Q: What does CCSD(T)//PBE0-D3(BJ) give for the gas-phase reaction SnHI3 → SnI3 + H?
A: The bond-breaking enthalpy at 298 K is 268.3 kJ/mol.

Task: estimate the ωB97M-V//PBE0-D3(BJ) result for the gas-phase reaction Cu(allyl)2 → Cu(allyl) + allyl (remark: not checked against measurements).
Answer: bond-breaking enthalpy at 298 K 135.8 kJ/mol, Gibbs free energy of reaction at 298 K and 1 bar 87 kJ/mol, Gibbs free energy of reaction at 500 K and 1 bar 52 kJ/mol and Gibbs free energy of reaction at 700 K and 1 bar 17 kJ/mol

Q: What does ωB97M(2)//PBE0-D3(BJ) give for the gas-phase reaction SiMe3(acac) → SiMe2(acac) + Me (acac: acetylacetonato)?
A: The bond-breaking enthalpy at 298 K is 189.3 kJ/mol.

Task: estimate the CCSD(T)//PBE0-D3(BJ) result for the gas-phase reaction BF3(py) → BF3 + pyridine (py: pyridine).
Answer: bond-breaking enthalpy at 298 K 98.1 kJ/mol

Task: estimate the ωB97M-V//PBE0-D3(BJ) result for the gas-phase reaction GeMe3(CH2tBu) → GeMe3 + CH2tBu.
Answer: bond-breaking enthalpy at 298 K 323.3 kJ/mol, Gibbs free energy of reaction at 298 K and 1 bar 264 kJ/mol, Gibbs free energy of reaction at 500 K and 1 bar 222 kJ/mol and Gibbs free energy of reaction at 700 K and 1 bar 181 kJ/mol

Task: estimate the r2SCAN-D4//PBE0-D3(BJ) result for the gas-phase reaction Sc(vinyl)Cl2 → ScCl2 + vinyl (remark: not checked against measurements).
Answer: bond-breaking enthalpy at 298 K 325.6 kJ/mol

Task: estimate the ωB97M-V//PBE0-D3(BJ) result for the gas-phase reaction BBr3(SMe2) → BBr3 + Me2S (remark: this method missed its lab check).
Answer: bond-breaking enthalpy at 298 K 80.4 kJ/mol, Gibbs free energy of reaction at 298 K and 1 bar 31 kJ/mol, Gibbs free energy of reaction at 500 K and 1 bar -4 kJ/mol and Gibbs free energy of reaction at 700 K and 1 bar -37 kJ/mol

Task: estimate the ωB97M-V//PBE0-D3(BJ) result for the gas-phase reaction P(tBu)Cl2 → PCl2 + tBu.
Answer: bond-breaking enthalpy at 298 K 274.5 kJ/mol, Gibbs free energy of reaction at 298 K and 1 bar 214 kJ/mol, Gibbs free energy of reaction at 500 K and 1 bar 173 kJ/mol and Gibbs free energy of reaction at 700 K and 1 bar 133 kJ/mol